Compound, Case, Theory, Remark, Result
glassy MgAl2O4, one Kr atom, r2SCAN+rVV10, not checked against measurements; a learned potential made the glass, "solution energy E_sol at the lowest-energy site (gas-phase reference, negative = bound, median over 5 simulation cells) 2.09 eV; energy of solution from the free gas into the most stable site, zero-point energy included (negative if bound, median of 5 simulation cells) 2.11 eV"
glassy TiSi2O6, one Kr atom, r2SCAN on r2SCAN+rVV10 geometries, not checked against measurements; a learned potential made the glass; in some cells counted from a lower form of the glass, "solution energy E_sol at the lowest-energy site (gas-phase reference, negative = bound, median over 5 simulation cells) -0.02 eV"